- cubic Si16C15N in I-43m, No. 217: r2SCAN optical transmission window width above the lowest-energy plasmon 1.77 eV, bandwidth of hyperbolic dispersion 0.00 eV, C* (CIE L*C*h) 9, color coordinate L* 45, a* (+ red, − green) -1, b* color value (+ yellow, − blue) -9
- hexagonal NbMgB4 in P6/mmm, No. 191: r2SCAN computed band gap E_g 0.00 eV
- KSrLa3Te10 in I4mm, (001) surface: r²SCAN+rVV10 surface energy σ 0.44 J m⁻²
- tetragonal WSc2O6 in P4_2/mnm, No. 136: r2SCAN lattice contribution to the thermal conductivity at room temperature, maximized over direction (Boltzmann equation, r2SCAN functional) 10.46 W m⁻¹ K⁻¹
- orthorhombic ordered BeGe0.5Si0.5N2 in C222_1, No. 20: HSE06 lattice thermal conductivity along the a axis at room temperature from the Boltzmann transport equation with HSE06 65.86 W m⁻¹ K⁻¹, b-axis lattice thermal conductivity at room temperature (HSE06, phonon BTE) 58.72 W m⁻¹ K⁻¹, κ_L,c (300 K, BTE, HSE06) 80.31 W m⁻¹ K⁻¹, phonon mean free path at 50% cumulative lattice thermal conductivity at room temperature (BTE, HSE06) 373.4 nm, direction-averaged LTC in the isotopically pure limit at room temperature (phonon BTE at the HSE06 level) 74.41 W m⁻¹ K⁻¹, fraction of the scattering of heat-carrying phonons arising from four-phonon (4ph) processes in an HSE06 Boltzmann transport calculation at room temperature 1.4 %
- rhombohedral perovskite cesium trichlorogermanate, wavelength: 430, thickness: 500, diameter: 20, bias: 1.2, gap: HSE06, bands: semilocal: a photodiode's simulation (drift-diffusion, with HSE06's gap and AMSET on r²SCAN's bands) bandwidth (BW) as a photodiode 16.48 GHz, photodiode quantum efficiency (QE) at 430 nm 98 %, bandwidth-efficiency product 16.10 GHz, photodiode saturation current density 3454.0 A/cm²
- orthorhombic RhReSi3 in Pbcn, No. 60, temperature: 300: r2SCAN lattice contribution to the thermal conductivity at room temperature, maximized over direction (Boltzmann equation, r2SCAN functional) 7.01 W m⁻¹ K⁻¹, average LTC at room temperature excluding isotope scattering, from r2SCAN Boltzmann transport calculations 6.22 W m⁻¹ K⁻¹, fractional four-phonon contribution to the inverse lifetime of heat-carrying phonons at room temperature from Boltzmann transport theory at the r2SCAN level 7.0 %, κ-weighted median phonon MFP (r2SCAN, BTE, 300 K) 49.9 nm, κ_ph,a (300 K, r2SCAN BTE) 6.05 W m⁻¹ K⁻¹, r2SCAN lattice thermal conductivity κ_L in the b direction at room temperature from the phonon Boltzmann equation 5.54 W m⁻¹ K⁻¹
- monoclinic ordered Cd0.5Zn0.5Sb1.5As0.5 in P2_1/c, No. 14: r2SCAN κ_ph,a (300 K, r2SCAN BTE) 3.95 W m⁻¹ K⁻¹, r2SCAN lattice thermal conductivity κ_L in the b direction at room temperature from the phonon Boltzmann equation 4.08 W m⁻¹ K⁻¹, phonon thermal conductivity along the c axis at room temperature from r2SCAN Boltzmann transport calculations 5.14 W m⁻¹ K⁻¹, κ-weighted median phonon MFP (r2SCAN, BTE, 300 K) 158.1 nm, average LTC at room temperature excluding isotope scattering, from r2SCAN Boltzmann transport calculations 4.38 W m⁻¹ K⁻¹, fractional four-phonon contribution to the inverse lifetime of heat-carrying phonons at room temperature from Boltzmann transport theory at the r2SCAN level 11.0 %
- BeAl2SnO6 in Pnma: HSE06 computed minimum vertical gap between the valence and conduction bands 5.50 eV, crystallographic density D_x 5.01 g/cc, formation energy ΔE_cp relative to the most competing phases 6 meV/atom
- orthorhombic Ni2CaO4(301) slab in Pnma, No. 62: r2SCAN surface energy σ 1.43 J m⁻²
- Ni3InGeSi in P-6m2: r2SCAN net spin moment 0.00 μB/atom
- Ca2AuP in P21/m, temperature: 300: Boltzmann equation in PET-MAD, on a structure that the potential relaxed and DFT didn't proportion of lattice thermal conductivity due to interband phonon tunnelling at room temperature (Boltzmann transport, machine-learned interatomic potential) 7.40 %, four-phonon scattering fraction for heat-carrying phonons at room temperature (BTE, MLIP) 9.5 %, thermal-conductivity-weighted median phonon mean free path at room temperature from the BTE with a machine-learning interatomic potential 35.1 nm, lattice thermal conductivity κ_a at room temperature (Boltzmann transport, ML potential) 2.27 W m⁻¹ K⁻¹, κ_L along b at room temperature (BTE, MLIP) 2.30 W m⁻¹ K⁻¹, κ_L along c at room temperature (MLIP-BTE) 2.16 W m⁻¹ K⁻¹